The reaction [C4H12NSi]* + Ru(dmbd)(CO)3 → [C4H12NSi]Ru(dmbd)(CO)2* + CO (Ru(dmbd)(CO)3 = tricarbonyl(2,3-dimethylbutadiene)ruthenium) at a full inhibitor layer of bis(dimethylamino)dimethylsilane (bound by SiMe2(NMe2)2 + H* → SiC4H12N* + C2H7N; 2.1 per nm²), less one molecule per cell, on amorphous SiO₂ with 4.1 OH per 100 Å² of surface (cell footprint 1.45 nm²) was studied in HSE06-D3(BJ)//r²SCAN+rVV10 (remark: not checked against measurements; one patch of a glass that a learned potential made; the reference layer relaxed to a lower form; the slab has a lower form), where its energy of the adsorbed products relative to the separated reactants equals 0.75 eV and its E(separated products) − E(separated reactants) equals 0.95 eV.
Within r²SCAN on HSE06 geometries, interstitial H next to interstitial H in HfO2 (Pca21) (charge +1, spin 1/2, about C1 symmetry, nucleus: O with 1 H at 1.04 Å and 3 Hf at 2.11 to 2.32 Å, 1.04 Å from the atom with the most spin) (remark: this charge is never the stable one; the electron may be partly the host's own) is found to have a ¹⁷O quadrupole coupling constant of -5.57 MHz and a site spin magnetisation (Voronoi-cell integration) of 0.099 electrons.
Within r²SCAN, an O atom (bonded to 1 Ga and 2 Zn; to 1 Ga and 3 Zn without the defect; 2.72 Å from the defect) at an O vacancy holding one H (charge -1; as H on metal; the missing O was bonded to 2 In and 1 Ga; nearest metals Zn at 1.5 Å, In at 1.9 Å, Zn at 2.1 Å, Zn at 2.6 Å and Ga at 3.0 Å) in amorphous InGaZnO4 (cooled at 270 K/ps) (remark: not checked against measurements; a learned potential made the glass; metals trap two of the electrons, and in HSE06 such forms are almost never as stable as charge +1; includes a lasting rearrangement of the glass; without the cell's charged background, about 0.2 eV higher per unit of positive charge; with the core hole its sign may differ) is found to have an O 1s BE shift (initial state only) vs. mean O BE of the defect-free film of -0.47 eV and a defect-induced initial-state shift in the O 1s binding energy of the same atom of 0.22 eV.
Within transition-state theory on r²SCAN+rVV10, the reaction HfCl4 → HfCl3* + Cl* on Co(0001) with 1 ML of H in fcc hollow sites (in-plane cell area 0.84 nm², pressure of the gas 10 Pa) (remark: this method missed its lab check on sticking probabilities; a higher saddle may lie on the way; another reaction may be faster) is found to have an activation energy for reaction out of the adsorbed state from the Arrhenius equation at 250 °C of 0.67 eV, a log10 of the pre-exponential factor for the reaction from the adsorbed state in s⁻¹ at 250 °C of 11.4, a log k (base 10, k in s⁻¹) for the surface reaction from the adsorbed state at 250 °C of 4.9, a base-10 logarithm of the reverse rate coefficient in s⁻¹ at 250 °C of 11.3 and a log10(r_fwd / s⁻¹) per site at 250 °C, reverse reaction neglected of -3.4.
Within RPBE, the Zr vacancy on Si/Zr-terminated CuAl2-type Zr2Si(211) (ideal cut, lowest-energy termination) (remark: the same calculation in r2SCAN missed its lab check on pure metals' adatoms; its lowest form is Si vacancy plus Si on Zr's site; uses lower magnetic states in which it wasn't relaxed; this ideal face wouldn't be stable in equilibrium) is found to have an activation energy for migration along [1̄11] of 2.19 eV, a diffusion activation energy Q = E_f + Em along [1̄11], stoichiometric crystal at 300 °C of 2.52 eV and a transition-state energy above the lowest-lying metastable state on the migration path along [1̄11] of 1.96 eV.
The reaction Al* + 3 F* + 3 SiBr4(g) → Al vacancy + AlBr3(g) + 3 SiFBr3(g) at a top Al atom (originally bonded to 3 O and 3 F) on (0001) surface of fluorinated α-Al₂O₃, 15.3 F atoms/nm² (simulation cell with a 1.37 nm² cross-section parallel to the surface) was studied in HSE06-D3(BJ)//r²SCAN+rVV10 (remark: r2SCAN+rVV10 missed its lab check on which materials etch), where its energy of the overall reaction per atom removed equals 3.78 eV.
The 12 O atoms (those within 4 Å of the defect) at interstitial H (charge -1; as H on metal; nearest metals In at 1.8 Å, In at 2.0 Å, In at 3.0 Å, Ga at 3.0 Å and Zn at 3.2 Å) in amorphous multicomponent oxide with In, Ga and Zn cations in a mole ratio of 2:1:2 was studied in r²SCAN (remark: not checked against measurements; a learned potential made the glass; usually not the lowest form at this charge; without the cell's charged background, about 0.2 eV higher per unit of positive charge), where its site-averaged initial-state O 1s CLBE shift relative to the same sites without the defect equals -0.21 eV.
Germanium at the silicon position neighboring hydrogen at an interstitial site in β-Si₃N₄ (charge 0, spin 1/2, about Cs symmetry, nucleus: Si with 4 N at 1.71 to 1.77 Å, 2.77 Å from the atom with the most spin, mean of 2 alike) was studied in r²SCAN on HSE06 geometries (remark: this charge is never the stable one), where its site spin magnetisation (Voronoi-cell integration) equals 0.002 electrons.